Simulation summary

1. Ga3P2As [I-4m2]: DFT-PBE hole mass (harmonic mean over directions) 0.177 m_e
2. tetragonal Al₂InAs₂Sb [I4̄m2, No. 119]: DFT-r2SCAN hole mass (harmonic mean over directions) 0.180 m_e
3. trigonal ZnSiN₂ [P3m1, No. 156], +1% equibiaxial strain in (0001): PBE+D3(BJ) hole mass (harmonic mean over directions) 0.690 m_e, energy relative to the unstrained cell 2.560 meV/atom, mean in-plane stress, positive in tension 3.805 GPa
4. KMgP [P4/nmm]: DFT (LDA) hole mass (harmonic mean over directions) 0.647 m_e